LaAuGe (space group P6₃mc, No. 186), under an applied pressure of 1.5 GPa; r2SCAN meta-GGA (remark: doubtful); electronic density of states near the Fermi level (within about 0.2 eV) 0.178 states/eV per atom
hcp Ru, under an applied pressure of 3 GPa; DFT (PBE); electronic density of states near the Fermi level (within about 0.2 eV) 0.700 states/eV per atom; Fermi velocity averaged over the Fermi surface 7.572 10⁵ m/s
HfTiC2 (space group P4/nmm); DFT (PBE); electronic density of states near the Fermi level (within about 0.2 eV) 0.151 states/eV per atom
antiperovskite Sc₃AlC (space group Pm-3m, No. 221); DFT (PBEsol); electronic density of states near the Fermi level (within about 0.2 eV) 0.234 states/eV per atom; polycrystalline shear modulus in the Voigt-Reuss-Hill approximation 87.76 GPa; E_Hill 206.5 GPa; C11 234.2 GPa; C12 42.48 GPa; C44 82.74 GPa
rock-salt LaS (space group Fm-3m), at 1 GPa; PBE+D3; electronic density of states near the Fermi level (within about 0.2 eV) 0.550 states/eV per atom; Fermi velocity averaged over the Fermi surface 7.185 10⁵ m/s; Drude plasma energy ħω_p averaged over directions 5.864 eV; product of resistivity and electron mean free path, averaged over directions 10.97 10⁻¹⁶ Ω m²
LaAgSb₂ (space group P4/nmm, No. 129); PBEsol+SOC (remark: doubtful); electronic density of states near the Fermi level (within about 0.2 eV) 0.261 states/eV per atom
CsCl-type YTl (space group Pm-3m); r²SCAN+rVV10; electronic density of states near the Fermi level (within about 0.2 eV) 0.643 states/eV per atom; Fermi velocity averaged over the Fermi surface 4.359 10⁵ m/s
Re (space group Im-3m, No. 229); DFT (PBEsol); electronic density of states near the Fermi level (within about 0.2 eV) 0.991 states/eV per atom; Fermi velocity averaged over the Fermi surface 7.701 10⁵ m/s; Drude plasma energy ħω_p averaged over directions 11.05 eV; product of resistivity and electron mean free path, averaged over directions 3.518 10⁻¹⁶ Ω m²; E − E_hcp 324.2 meV/atom
Ni3InN (space group Pm-3m); DFT (PBE); electronic density of states near the Fermi level (within about 0.2 eV) 0.356 states/eV per atom
WMoNSi (space group Pmm2, No. 25); r²SCAN+SOC; electronic density of states near the Fermi level (within about 0.2 eV) 0.388 states/eV per atom; Fermi velocity averaged over the Fermi surface 3.844 10⁵ m/s
L12 ScAl3 (space group Pm-3m), +0.8% biaxial strain in the (111) plane; DFT (PBEsol); electronic density of states near the Fermi level (within about 0.2 eV) 0.336 states/eV per atom; Fermi velocity averaged over the Fermi surface 7.022 10⁵ m/s; Drude plasma energy ħω_p averaged over directions 5.717 eV; Drude ħω_p (ab-plane component) 5.709 eV; ħω_p,c 5.733 eV; product of resistivity and electron mean free path, averaged over directions 13.23 10⁻¹⁶ Ω m²
PtCu (space group P6₃/mmc, No. 194); DFT (PBEsol); electronic density of states near the Fermi level (within about 0.2 eV) 1.262 states/eV per atom; Fermi velocity averaged over the Fermi surface 2.667 10⁵ m/s; Drude plasma energy ħω_p averaged over directions 5.399 eV; Drude ħω_p (ab-plane component) 5.159 eV; ħω_p,c 5.850 eV; product of resistivity and electron mean free path, averaged over directions 7.130 10⁻¹⁶ Ω m²